Simulation summary

In₂Sn₂BiSb (#115) / PET-OMat-S (machine-learned potential) / mixing energy relative to InSnBi and InSnSb in the F4̄3m structure: 5.527 meV atom⁻¹